DFT results

crystal; space group; case; theory; remark; result
Ta2Mo3(101) slab; P4/mmm, no. 123; 12.5-Å-thick slab; PBEsol; -; DOS within ~0.2 eV of E_F 0.832 states/eV per atom
Pt2Te; P63/mmc; (10-11) surface, 12.6 Å film; PBEsol; -; DOS within ~0.2 eV of E_F 0.539 states/eV per atom
NbNi2(001) slab; I4/mmm, no. 139; 11.7-Å-thick slab; WC; doubtful: the average over energy may be far from the value at the Fermi level itself, and can even change the other way; DOS within ~0.2 eV of E_F 0.800 states/eV per atom
AuIn; -; (001) film, about 13 Å thick, with Pd for the outermost In; PBEsol; doubtful; DOS within ~0.2 eV of E_F 0.296 states/eV per atom
Zr5In3; Fmmm; (110) surface, 7.6 Å film; r²SCAN; -; DOS within ~0.2 eV of E_F 1.199 states/eV per atom
TaMoSi(100) slab; Pnma, no. 62; 10.2-Å-thick slab; LDA; -; DOS within ~0.2 eV of E_F 0.757 states/eV per atom
Ti2PtNi2(100) slab; P4/mbm, no. 127; 10.1-Å-thick slab; HSE06; -; DOS within ~0.2 eV of E_F 0.376 states/eV per atom
Ti4AlSb(110) slab; C2/m, no. 12; 13.6-Å-thick slab; r²SCAN; -; DOS within ~0.2 eV of E_F 1.046 states/eV per atom
Mg2Sc2Pt3; R-3m, no. 166; -; MS1; -; DOS within ~0.2 eV of E_F 0.535 states/eV per atom
Hf2ZrC3(110) slab; I4/mmm, no. 139; 9.3-Å-thick slab; LDA; -; DOS within ~0.2 eV of E_F 0.171 states/eV per atom
TiV2Mn; Immm; (100) surface, 8.8 Å film; BEEF-vdW; -; "DOS within ~0.2 eV of E_F 1.059 states/eV per atom; spin polarization near the Fermi level 20.42 %; maximum site-projected spin moment 2.927 μ_B"
In3Se2S2; C2/m; (110) surface, 7.4 Å film; LDA; -; DOS within ~0.2 eV of E_F 0.425 states/eV per atom
BaFeRhP2; I-4m2, no. 119; -; PBEsol; -; "DOS within ~0.2 eV of E_F 0.444 states/eV per atom; shear modulus (VRH average) 59.20 GPa; isotropic Young's modulus in the Voigt–Reuss–Hill (VRH) scheme 148.2 GPa; elastic stiffness coefficient c11 208.5 GPa; elastic stiffness coefficient c12 77.36 GPa; elastic stiffness coefficient c13 57.37 GPa"
PtNi3; I4/mmm; (100) surface, 5.4 Å film; r²SCAN; -; "DOS within ~0.2 eV of E_F 1.263 states/eV per atom; spin polarization near the Fermi level -78.67 %; maximum site-projected spin moment 0.974 μ_B"
Ag7Cu2; R-3; (10-11) surface, 8.3 Å film; r²SCAN; -; DOS within ~0.2 eV of E_F 0.275 states/eV per atom
MoPt8(100) slab; I4/mmm, no. 139; 8.3-Å-thick slab; r²SCAN; -; DOS within ~0.2 eV of E_F 1.027 states/eV per atom